Simulation summary

thallium copper sulfide (TlCu6S4) in I4/mmm by DFT (r2SCAN) -> ρ 6.46 g/cm³, E_hull (compound itself excluded from the hull) 23 meV per atom, E_coh per atom 3.65 eV atom⁻¹, DOS at the Fermi level 0.40 per eV per atom
Ti3N2H in R3m by DFT (r2SCAN) -> ρ 5.00 g/cm³, E_coh per atom 5.84 eV atom⁻¹, DOS at the Fermi level 0.385 per eV per atom
rubidium potassium tantalum oxide (RbKTa2O6) in R3m by DFT (r2SCAN) -> ρ 7.45 g/cm³, E_hull (compound itself excluded from the hull) 13 meV per atom, E_coh per atom 6.33 eV atom⁻¹
Cs2SrH2F2 in I4/mmm by r²SCAN+rVV10 -> ρ 3.77 g/cm³, E_hull (compound itself excluded from the hull) 25 meV per atom, E_coh per atom 3.40 eV atom⁻¹
Nb2B in Cmcm by DFT (r2SCAN) -> ρ 7.96 g/cm³, E_hull (compound itself excluded from the hull) 49 meV per atom, E_coh per atom 6.90 eV atom⁻¹, DOS at the Fermi level 0.60 per eV per atom
TaSe2Br2 in C2/m by r²SCAN+rVV10 -> ρ 6.48 g/cm³, E_hull (compound itself excluded from the hull) 43 meV per atom, E_coh per atom 4.17 eV atom⁻¹
thallium palladium chloride (Tl2PdCl4) in P4/mmm by r²SCAN+rVV10 -> ρ 5.26 g/cm³, E_hull (compound itself excluded from the hull) 11 meV per atom, E_coh per atom 3.07 eV atom⁻¹
scandium iron phosphide (Sc2Fe12P7) in Pm by DFT (r2SCAN) -> ρ 6.41 g/cm³, E_hull (compound itself excluded from the hull) 0 meV per atom, E_coh per atom 4.74 eV atom⁻¹, DOS at the Fermi level 0.45 per eV per atom
bismuth telluride (BiTe) in Fm-3m by DFT (r2SCAN) -> ρ 8.26 g/cm³, E_coh per atom 2.33 eV atom⁻¹, DOS at the Fermi level 0.725 per eV per atom; vs experiment: BiTe (tsumoite, P-3m1): density 8.23 g/cm³ (calculated from X-ray cell)
BiAcO2Se in Cm by DFT (r2SCAN) -> ρ 8.45 g/cm³, E_hull (compound itself excluded from the hull) 11 meV per atom, E_coh per atom 5.01 eV atom⁻¹
MoZnGa4 intermetallic in I4/mmm by DFT (r2SCAN) -> ρ 6.74 g/cm³, E_hull (compound itself excluded from the hull) 53 meV per atom, E_coh per atom 3.17 eV atom⁻¹, DOS at the Fermi level 0.38 per eV per atom
HgCd2 intermetallic in Cmmm by DFT (r2SCAN) -> ρ 10.25 g/cm³, E_hull (compound itself excluded from the hull) 14 meV per atom, E_coh per atom 0.86 eV atom⁻¹, DOS at the Fermi level 0.28 per eV per atom